Simulation summary

Ba8La (space group I4/mmm) by DFT-r2SCAN => formation enthalpy 0.05 eV per atom
LaMgCuZn (space group F-43m) by DFT-r2SCAN => formation enthalpy -0.23 eV per atom
Tl2Ag2US4 (space group C2/m) by DFT-r2SCAN => formation enthalpy -0.86 eV per atom
La2Pd4Zn3Ge (space group P-4m2) by DFT-r2SCAN => formation enthalpy -0.72 eV per atom
BaAgIn3 (space group Cmcm) by DFT-r2SCAN => formation enthalpy -0.47 eV per atom
Rb3Ce2HoS6 (space group C2/m) by r²SCAN+rVV10 => formation enthalpy -2.14 eV per atom
Hf2NiAs2 (space group P63/mmc) by DFT-r2SCAN => formation enthalpy -0.97 eV per atom
FeSbAs (space group P21/c) by DFT-r2SCAN => formation enthalpy -0.02 eV per atom
C6H5N3O (space group P21/c) by r²SCAN+rVV10 => formation enthalpy -0.18 eV per atom
MnCu6Al (space group P-6m2) by DFT-r2SCAN => formation enthalpy -0.10 eV per atom
LaY6In (space group P4/mmm) by DFT-r2SCAN => formation enthalpy -0.11 eV per atom
C12H24CdCl6N4O2 (space group P-1) by r²SCAN+rVV10 => formation enthalpy -0.46 eV per atom
Mn2RhTe6 (space group P-31m) by r²SCAN+rVV10 => formation enthalpy -0.41 eV per atom
LiCdInCl6 (space group P-31c) by DFT-r2SCAN => formation enthalpy -1.51 eV per atom
C17H15BrO4 (space group P-1) by r²SCAN+rVV10 => formation enthalpy -0.20 eV per atom
Mg4GaGe3 (space group Pmm2) by DFT-r2SCAN => formation enthalpy -0.14 eV per atom